{"compound": "ErSCl", "space_group": "Pmmn", "system": "two-dimensional (2D) nanosheet, 1 monolayer", "method": "r2SCAN+D3(BJ)", "E_vac − E_VBM [eV]": 6.83}
{"compound": "GaTaO4", "space_group": "Pna21", "system": "(010) surface, 4.6 Å film", "method": "r2SCAN", "E_vac − E_VBM [eV]": 8.37}
{"compound": "ScSCl", "space_group": "Pmmn", "system": "two-dimensional (2D) nanosheet, 2-layer", "method": "HSE06+D3", "E_vac − E_VBM [eV]": 7.40}
{"compound": "Sc2CF2", "space_group": "P-3m1", "system": "sheet, 4 layers", "method": "HSE06+D3", "E_vac − E_VBM [eV]": 5.38}
{"compound": "NpNaCO5(100) surface", "space_group": "Pmn2_1", "system": "9.7 Å thin film", "method": "PBEsol", "E_vac − E_VBM [eV]": 2.87}
{"compound": "SnMgBaAs2(100) surface", "space_group": "Cmc2_1", "system": "9.1 Å thin film", "method": "r2SCAN", "E_vac − E_VBM [eV]": 3.19}
{"compound": "Pt2HfS3Se3", "system": "tellurium replacing sulfur (Te_S) (site 2 of 3) in a sheet, 1 out of 9", "method": "TM", "E_vac − E_VBM [eV]": 5.47}
{"compound": "ScCuOS", "space_group": "P4/nmm", "system": "(100) surface, 7.2 Å film", "method": "HSE06", "remark": "doubtful: the cells may differ in a second way, such as a distortion that only some of them made, so their differences needn't come from the stated change", "E_vac − E_VBM [eV]": 4.62}
{"compound": "Ba2OHI(100) surface", "space_group": "C2/m", "system": "18.2 Å thin film", "method": "r2SCAN+D3(BJ)-ATM", "E_vac − E_VBM [eV]": 4.69}
{"compound": "HgMnK2Cl6(110) surface", "space_group": "P-1", "system": "3.6 Å thin film", "method": "r2SCAN", "remark": "not the ground state", "E_vac − E_VBM [eV]": 5.25}
{"compound": "B5P2AsSb2(11-20) surface", "space_group": "R3m", "system": "3.4 Å thin film", "method": "HSE06", "E_vac − E_VBM [eV]": 5.88}
{"compound": "HgP2", "space_group": "P43212", "system": "(001) surface, 19.6 Å film", "method": "TM", "E_vac − E_VBM [eV]": 4.79}